Computed values

formula  system  functional  remark  result
wurtzite-type AlN with gallium substituted on 4.17% and lutetium on 4.17% of the cation sites  no applied stress, one SQS realization with cell contents Al44Ga2Lu2N48, uniformly poled (one domain)  DFT (PBEsol)  not checked against measurements  elastic constant C11 357 GPa; elastic constant C12 136 GPa; elastic constant C13 111 GPa; elastic constant C33 332 GPa; elastic constant C44 105 GPa
wurtzite-type AlN with lithium substituted on 8.33% and phosphorus on 8.33% of the cation sites  no applied stress, one SQS realization with cell contents Al40Li4P4N48, uniformly poled (one domain)  r2SCAN+rVV10  not checked against measurements  elastic constant C11 356 GPa; elastic constant C12 125 GPa; elastic constant C13 100 GPa; elastic constant C33 296 GPa; elastic constant C44 110 GPa
polar orthorhombic (Pca21) ZrO2 with uncompensated vacancies on 3.12% of the O sites  (001) film at +2% biaxial strain, Zr32O62 cell, single domain, axis 1 the long one and 3 along the polarization as counted from fluorite  DFT (PBEsol)  not checked against measurements  elastic constant C11 271 GPa; elastic constant C22 334 GPa; elastic constant C33 290 GPa; elastic constant C23 98 GPa; elastic constant C13 76 GPa; elastic constant C12 90 GPa
polar orthorhombic (Pca21) Hf0.75Zr0.25O2 with uncompensated vacancies on 3.12% of the O sites  stress-free, one quasi-random Hf24Zr8O62 cell, single domain, axis 1 the long one and 3 along the polarization as counted from fluorite  DFT-LDA  not checked against measurements  elastic constant C11 410 GPa; elastic constant C22 395 GPa; elastic constant C33 356 GPa; elastic constant C23 131 GPa; elastic constant C13 130 GPa; elastic constant C12 171 GPa